First-principles data

With HSE06, we obtain for Cd4MgSeTe4 (I-4m2) a volume per atom of 34 Å³ per atom.